When surface Al(CH3)3 splitting into Al(CH3)2 and CH3, all adsorbed, on Al/Rh-terminated RhAl(110) precovered with 11.9 F per nm² (1.01 nm² cell) is calculated with harmonic transition-state theory on optB88-vdW//rev-vdW-DF2 (remark: the same calculation in rev-vdW-DF2 missed its lab check on clean surfaces' barriers; the layer has a lower arrangement that the search missed; the saddle has no imaginary mode on a rigid slab; the surface itself rearranges; counts from the reactant's rearranged layer; may include a further rebuilding of the surface; may be too fast, as any rise to the separated fragments isn't counted), the log10 γ (reaction probability per gas-phase collision with the surface, no blocking by the layer, 300 °C) is 0.0.

We ran harmonic transition-state theory on optB88-vdW//rev-vdW-DF2 on the reaction Al(CH3)2Cl* → Al(CH3)Cl* + CH3* on Al/Sc-terminated Al3Sc(111) precovered with 4.3 N(CH3)2 per nm² (1.16 nm² cell) (remark: the same calculation in rev-vdW-DF2 missed its lab check on clean surfaces' barriers; the saddle has no imaginary mode on a rigid slab; the layer rearranges into a higher form than its reference, and a lower one may exist; may be too fast, as any rise to the separated fragments isn't counted) and found that its log10 γ (reaction probability per gas-phase collision with the surface, no blocking by the layer, 300 °C) is -15.6.

When H transfer to the surface (Si2H6* → SiH3SiH2* + H*) on the Si-terminated Mo3Si(110) slab with a preadsorbed F layer of 17.7 atoms nm⁻² (1.35 nm² cell) is calculated with harmonic transition-state theory on optB88-vdW//rev-vdW-DF2 (remark: the same calculation in rev-vdW-DF2 missed its lab check on clean surfaces' barriers; the surface itself rearranges; the layer rearranges into a higher form than its reference, and a lower one may exist), the log10 γ (reaction probability per gas-phase collision with the surface, no blocking by the layer, 300 °C) is -22.8.

When the reaction Ru(C2H5)Cp(CO)2* → RuCp(CO)2* + C2H5* on Ru(10-15) precovered with 8.9 CO per nm² (1.69 nm² cell) is calculated with harmonic transition-state theory on rev-vdW-DF2 (remark: this method missed its lab check on clean surfaces' barriers; the barrier may be far too high, as the path may not begin at the reactant's lowest pose; any barrier to entering the layer is left out; may be too fast, as any rise to the separated fragments isn't counted), the log10 γ (reaction probability per gas-phase collision with the surface, no blocking by the layer, 300 °C) is 0.0.

When the reaction Ir(acac)(CO)2* → Ir(CO)2* + acac* on Ir(211) precovered with 4.4 Al per nm² (1.82 nm² cell, acac: acetylacetonate) is calculated with harmonic transition-state theory on RPBE//rev-vdW-DF2 (remark: no saddle, as the path falls straight to the products; may be too fast, as any rise to the separated fragments isn't counted), the log10 of the reactive sticking coefficient at 300 °C is 0.0.

We ran harmonic transition-state theory on optB88-vdW//rev-vdW-DF2 on RuF5* → RuF4* + F* on a RuSi(110) slab (CsCl type, Ru/Si-terminated) with a preadsorbed I coverage of 4.1 nm⁻² (0.97 nm² cell) (remark: the same calculation in rev-vdW-DF2 missed its lab check on clean surfaces' barriers; the layer rearranges into a higher form than its reference, and a lower one may exist; no saddle, as the path falls straight to the products; may be too fast, as any rise to the separated fragments isn't counted) and found that its log10 γ (reaction probability per gas-phase collision with the surface, no blocking by the layer, 300 °C) is 0.0.

We ran harmonic transition-state theory on rev-vdW-DF2 on the surface reaction SiH2I2* → SiH2I* + I* over IrSi(011), Si-terminated, axes b < a < c, with a preadsorbed Cl density of 8.9 per nm² (1.57 nm² cell) (remark: this method missed its lab check on clean surfaces' barriers; any barrier to entering the layer is left out; DFT didn't follow the whole path) and found that its log10 γ (reaction probability per gas-phase collision with the surface, no blocking by the layer, 300 °C) is -7.3.

When N2H4* → NH2NH* + H* on Rh(111) precovered with 11.9 F/nm² (1.01 nm² cell) is calculated with harmonic transition-state theory on rev-vdW-DF2 (remark: this method missed its lab check on clean surfaces' barriers; a lower path, on which other bonds change too, may exist; any barrier to entering the layer is left out), the log10 γ (reaction probability per gas-phase collision with the surface, no blocking by the layer, 300 °C) is 0.0.

When CH3CHCH2* scission to CH2CHCH2* + H* on Si-terminated PtSi (011) (axis convention b < a < c) precovered by 15.8 Si nm⁻² (1.58 nm² cell) is calculated with harmonic transition-state theory on r²SCAN+rVV10//rev-vdW-DF2 (remark: the same calculation in rev-vdW-DF2 missed its lab check on clean surfaces' barriers; the barrier may be too high, as the path starts above the reactants' lowest state; the surface itself rearranges; the search may have missed a lower arrangement of the layer), the log10 of the reactive sticking coefficient at 300 °C is -4.6.

When the reaction Mo(N(CH3)2)4* → Mo(N(CH3)2)3* + N(CH3)2* on Mo(110) precovered with 11.4 Si per nm² (1.75 nm² cell) is calculated with harmonic transition-state theory on rev-vdW-DF2 (remark: this method missed its lab check on clean surfaces' barriers; the surface itself rearranges; DFT didn't follow the whole path; may be too fast, as any rise to the separated fragments isn't counted), the log10 of the reactive sticking coefficient at 300 °C is 0.0.

We ran harmonic transition-state theory on RPBE//rev-vdW-DF2 on the reaction Ti(CH3CH(CH3)O)4* → Ti(CH3CH(CH3)O)3(CH3C(CH3)O)* + H* on Si-terminated C54-TiSi2(111) precovered with 8.8 Si per nm² (1.82 nm² cell) (remark: the barrier may be too high, as the path starts above the reactants' lowest state; the search may have missed a lower arrangement of the layer; may be too fast, as any rise to the separated fragments isn't counted) and found that its log10 of the reactive sticking coefficient at 300 °C is -23.0.

We ran harmonic transition-state theory on RPBE//rev-vdW-DF2 on SiHCl3* → SiHCl2* + Cl* on Si-terminated CoSi2(111) with 9.0 Cl nm⁻² preadsorbed (1.12 nm² cell) (remark: the barrier may be too high, as the path starts above the reactants' lowest state; the saddle has no imaginary mode on a rigid slab; may include a further rebuilding of the surface; the saddle is mainly another motion than the bond's breaking) and found that its log10 γ (reaction probability per gas-phase collision with the surface, no blocking by the layer, 300 °C) is -51.1.

When the reaction TiI4* → TiI3* + I* on Al-terminated γ-TiAl(110) precovered with 8.8 CH3 per nm² (1.37 nm² cell) is calculated with harmonic transition-state theory on RPBE//rev-vdW-DF2 (remark: the layer has a lower arrangement that the search missed; the surface itself rearranges; may include the slab's own magnetism; counts from the reactant's rearranged layer; the search may have missed a lower arrangement of the layer; may include a further rebuilding of the surface; the layer is metastable; any barrier to entering the layer is left out; may be too fast, as any rise to the separated fragments isn't counted; DFT didn't follow the whole path), the log10 γ (reaction probability per gas-phase collision with the surface, no blocking by the layer, 300 °C) is -14.5.

We ran harmonic transition-state theory on r²SCAN+rVV10//rev-vdW-DF2 on the reaction Si2H6* → 2 SiH3* on Si-terminated TaSi2(10-12) precovered with 7.9 CH3O per nm² (1.53 nm² cell) (remark: the same calculation in rev-vdW-DF2 missed its lab check on clean surfaces' barriers; the layer has a lower arrangement that the search missed; the surface itself rearranges; counts from the reactant's rearranged layer; the top may be too high, as its layer is in a higher form than the reactant's; the search may have missed a lower arrangement of the layer; may include a further rebuilding of the surface; any barrier to entering the layer is left out) and found that its log10 γ (reaction probability per gas-phase collision with the surface, no blocking by the layer, 300 °C) is -17.0.

When the reaction Ni(CH2CHCH2)(Cp)* → Ni(cyclo[CCHCHCHCH])(CH2CHCH2)* + H* on Ni/Si-terminated NiSi(111) precovered with 2.6 N(CH3)2 per nm² (1.16 nm² cell) is calculated with harmonic transition-state theory on r²SCAN+rVV10//rev-vdW-DF2 (remark: the same calculation in rev-vdW-DF2 missed its lab check on clean surfaces' barriers; the barrier may be too high, as the path starts above the reactants' lowest state; the layer rearranges into a higher form than its reference, and a lower one may exist; any barrier to entering the layer is left out; may be too fast, as any rise to the separated fragments isn't counted), the log10 γ (reaction probability per gas-phase collision with the surface, no blocking by the layer, 300 °C) is -1.7.

When SiH2I2* → SiHI2* + H* over Si-terminated NbSi2(10-12) in the presence of 7.8 CH3O per nm² (1.53 nm² cell) is calculated with harmonic transition-state theory on r²SCAN+rVV10//rev-vdW-DF2 (remark: the same calculation in rev-vdW-DF2 missed its lab check on clean surfaces' barriers; the barrier may be too high, as the path starts above the reactants' lowest state; the surface itself rearranges; the layer rearranges into a higher form than its reference, and a lower one may exist; the barrier may be too low, as DFT didn't follow the whole path), the log10 γ (reaction probability per gas-phase collision with the surface, no blocking by the layer, 300 °C) is -14.0.